DFT results

With r²SCAN+rVV10, we obtain for a freestanding HfO2 membrane with (210) faces and 3 cation layers, derived from the antipolar orthorhombic Pbca polymorph (indexing cell: 10.0 × 5.2 × 5.0 Å, adsorbates: none) (remark: not checked against measurements; it may have no barrier to the lower form; only metastable) a d_1,2 (cation layers numbered from the higher-E_vac surface) of 2.017 Å and a d_2,3 (cation layers numbered from the higher-E_vac surface) of 1.367 Å.
Calculations on a free-standing (010) film of 6 cation layers cut from monoclinic (P21/c) ZrO2 (with 1 × (O added as a peroxide) on each face per 27 Å² cell) with r²SCAN+rVV10 (remark: not checked against measurements) yield a separation of cation layers 1 and 2 (layer 1 outermost, mean of the two faces) of 2.393 Å, a separation of cation layers 2 and 3 (layer 1 outermost, mean of the two faces) of 2.663 Å and a separation of cation layers 3 and 4 (layer 1 outermost, mean of the two faces) of 2.600 Å.
Calculations on an unsupported (100) nanosheet comprising 6 cationic layers of m-Hf0.5Zr0.5O2 (P21/c) (Hf and Zr on alternating planes, each surface covered with 1 NH3 per 27 Å² cell) with r²SCAN+rVV10 (remark: not checked against measurements) yield a separation of cation layers 1 and 2 (layer 1 outermost, mean of the two faces) of 2.216 Å, a separation of cation layers 2 and 3 (layer 1 outermost, mean of the two faces) of 2.795 Å and a separation of cation layers 3 and 4 (layer 1 outermost, mean of the two faces) of 2.245 Å.
With r²SCAN+rVV10, we obtain for a (100)-oriented freestanding β-Ga2O3 (C2/m) film 6 cation layers thick (orientation referred to a 12.2 Å × 3.0 Å × 5.8 Å cell, in-plane strain ε_xx = ε_yy = -2%, uncovered faces) (remark: not checked against measurements) a separation of cation layers 1 and 2 (layer 1 outermost, mean of the two faces) of 3.010 Å, a separation of cation layers 2 and 3 (layer 1 outermost, mean of the two faces) of 3.050 Å and a separation of cation layers 3 and 4 (layer 1 outermost, mean of the two faces) of 3.013 Å.
With r²SCAN+rVV10, we obtain for I41/amd TiO2 (anatase) as a freestanding (001) slab 6 cation layers thick (oxygen added in peroxide form, 2 O per side in a 57 Å² (2×2) cell) (remark: not checked against measurements) a separation of cation layers 1 and 2 (layer 1 outermost, mean of the two faces) of 2.360 Å, a separation of cation layers 2 and 3 (layer 1 outermost, mean of the two faces) of 2.388 Å and a separation of cation layers 3 and 4 (layer 1 outermost, mean of the two faces) of 2.381 Å.
With r²SCAN+rVV10, we obtain for a free-standing (10-10) film of 4 cation layers cut from α (corundum, R-3c) Al2O3 (indexed on a 4.8 × 4.8 × 13.0 Å cell, bare) (remark: not checked against measurements; the film left that phase as it relaxed, and what it became depends on the search) a separation of cation layers 1 and 2 (layer 1 outermost, mean of the two faces) of 1.318 Å and a separation of cation layers 2 and 3 (layer 1 outermost, mean of the two faces) of 1.698 Å.